At the r2SCAN level, Pt$_{\mathrm{Ru}}$ in Al$_5$RuSc [P4/mmm, no. 123] (1 in every 4 substituted) (remark: doubtful) shows a substitution energy E$_{sub}$ of -1.05 eV. According to optB88-vdW, the (100) surface of InGaAl3P5 [Imm2] (7.8 Å film) has an electron affinity χ of 4.27 eV. At the r²SCAN+SOC level, the (11-20) surface of ScNbN2 [P63/mmc] (4.6 Å film) (remark: doubtful: it includes the strain energy of another functional's geometry) shows a surface energy of 3.02 J m-2. At the HSE06 level, the (110) surface of Cs2AgRhF6 [Fm-3m] (9.3 Å film) shows a calculated bandgap energy of 2.89 eV. According to HISS, a (001) film of Co5Ni2 (about 11 Å thick ({210} on the underlying cubic axes), with Cu for the outermost Co) has a calculated bandgap energy of 0.00 eV. According to MEAM (force field), Co$_5$Ti [Cmmm, no. 65] (remark: doubtful: it relaxed to a cell whose proportions differ from the given one's by over 8%) has a Voigt–Reuss–Hill shear modulus of 78.91 GPa, a Hill Young's modulus E$_H$ of 208.3 GPa, a Poisson's ratio ν$_H$ in the Hill approximation of 0.320, an isotropic aggregate V$_P$ of 6.006 km/s, a transverse wave speed c$_T$ in a polycrystalline solid of 3.089 km/s and an elastic-constant Debye temperature T$_D$ of 456.8 K. According to MS1, Sc$_{\mathrm{Ti}}$ in Ba$_2$O$_6$SnTi [Fm$\bar{3}$m, no. 225] (1 in every 4 substituted) (remark: doubtful: it includes the strain energy of another functional's geometry) has a substitution energy E$_{sub}$ of 1.41 eV. At the r²SCAN+SOC level, the (100) face of Ba$_3$Ge$_4$ [Immm, no. 71] (10.6 Å thin film) (remark: doubtful: it includes the strain energy of another functional's geometry) shows a surface energy of 0.40 J m-2. According to PBEsol, neutral V$_{\mathrm{Ge}}$ (site 3 of 6) in Ge$_7$Si$_2$Sn$_3$ [C2, no. 5] (supercell of 36 atoms) has a mean density of states in a window of roughly ±0.4 eV centred on E$_F$ of 0.221 states/eV per atom. At the HSE06+D3(BJ) level, Hf$_2$S$_8$TaZr [C2/m, no. 12] shows a mean density of states in a window of roughly ±0.4 eV centred on E$_F$ of 0.276 states/eV per atom. At the r2SCAN level, O$_{\mathrm{N}}$ (site 4 of 4) in C$_3$N$_4$Nb$_6$Ta [Cm, no. 8] (1 in every 12 substituted) shows a mean density of states in a window of roughly ±0.4 eV centred on E$_F$ of 0.436 states/eV per atom. Experimentally, In2O5Zn2 (phase not stated) has a band gap of 2.9 eV (3.6e+20 carriers per cm³). According to HSE06, N$_{\mathrm{O}}$ (site 5 of 5) in In$_2$O$_5$Zn$_2$ [R3m, no. 160] (1 in every 20 substituted) has a calculated largest gap near E$_F$ of 1.192 eV, a calculated HOMO-LUMO gap of 1.192 eV, a total spin moment m$_s$ of the cell of 1 μ_B and a highest spin magnetic moment among all atomic sites of 0.629 μ_B. At the HSE06 level, the (010) face of Pb$_6$S$_5$Te [C2/m, no. 12] (12.8 Å thin film) shows a calculated bandgap energy of 1.75 eV. According to MACE-MPA-0 (machine-learned potential), the (311) face of Cu3Au-type Cu$_3$Pd (4.4 Å thin film) has a surface energy of 1.54 J m-2. At the PBEsol level, the (11$\bar{2}$0) face of CNSn$_2$Zr$_4$ [P$\bar{3}$m1, no. 164] (8.3 Å thin film) shows a mean density of states in a window of roughly ±0.2 eV centred on E$_F$ of 0.511 states/eV per atom. According to HSE06, the (010) face of CdS$_2$Te$_3$Zn$_4$ [Cm, no. 8] (6.2 Å thin film) has an ionization potential of 6.05 eV. According to PET-OMat-S (machine-learned potential), N$_3$Zr$_4$ [I4/mmm, no. 139] (remark: without LO-TO splitting) has a maximum zone-center phonon frequency (no LO-TO splitting) of 561 cm-1. According to HSE06+D3(BJ), a 2D form of ClSbTe [P3m1, no. 156] (3 ML) has a calculated bandgap energy of 0.00 eV. At the LAK level, Br$_{\mathrm{O}}$ in Al$_2$O$_4$Zn spinel (1 in every 16 substituted) (remark: doubtful: it includes the strain energy of another functional's geometry) shows a substitution energy E$_{sub}$ of 8.36 eV. At the PBEsol level, the (110) face of MgRu$_2$V [P4/mmm, no. 123] (6.3 Å thin film) (remark: doubtful) shows a mean density of states in a window of roughly ±0.2 eV centred on E$_F$ of 1.022 states/eV per atom. At the r²SCAN+D3(BJ)-ATM level, the (10-11) surface of ilmenite-type ZnSnO3 [R-3] (4.4 Å film) shows an ionization potential of 6.99 eV. According to PBEsol, CoH$_6$LaSr [F$\bar{4}$3m, no. 216] has a minimum optical phonon frequency ω$_{min}$ at the Γ point (imaginary modes negative) of 136.4 cm-1. According to HSE06+D3(BJ), Br$_{\mathrm{Se}}$ (next to 3 Mo) in Mo$_3$Se$_6$Te$_2$Ti [Imm2, no. 44] (1 in every 12 substituted) has a substitution energy E$_{sub}$ of 0.23 eV. According to r²SCAN+SOC, the (10$\bar{1}$0) face of beta-CN$_2$Sr (4.6 Å thin film) has an electron affinity χ of 1.89 eV. At the r2SCAN level, the (001) surface of Al2MoO6 [P42/mnm] (4.3 Å film) shows an ionization potential of 6.09 eV. At the WC level, W$_{\mathrm{In}}$ in antiperovskite InNSc$_3$ (1 in every 8 substituted) shows a mean density of states in a window of roughly ±0.4 eV centred on E$_F$ of 0.526 states/eV per atom. At the rVV10 level, a neutral Se vacancy (site 3 of 3) in Ga8Te4Se3S [P1] (32-atom cell) shows a mean radial displacement of the defect's first coordination shell (positive outward) of 0.188 Å and a displacement d$_{max}$ of the most displaced host atom of 0.545 Å. According to PBEsol+D3(BJ), the (100) face of I$_3$K$_2$Rb [Immm, no. 71] (10.0 Å thin film) has an electron affinity χ of 2.03 eV. According to optB88-vdW, the (110) face of AlTaTiW [P4mm, no. 99] (11.5 Å thin film) has a mean density of states in a window of roughly ±0.2 eV centred on E$_F$ of 0.784 states/eV per atom. According to r2SCAN, neutral Vac$_{\mathrm{Si}}$ in CSiV$_3$ [Pnma, no. 62] (40-atom supercell, referenced to the pure elements) has a defect formation energy of 3.60 eV. At the HSE06 level, Zr$_{\mathrm{Hf}}$ in HfPd$_3$ [Pm$\bar{3}$m, no. 221] (1 in every 8 substituted) (remark: doubtful: the average over energy may be far from the value at the Fermi level itself, and can even change the other way) shows a mean density of states in a window of roughly ±0.4 eV centred on E$_F$ of 0.322 states/eV per atom. According to PET-MAD-S 1.6 (machine-learned potential), K$_{\mathrm{Ba}}$ in BaSSe$_2$ [P$\bar{4}$2$_1$m, no. 113] (1 in every 8 substituted) has a substitution energy E$_{sub}$ of 2.49 eV.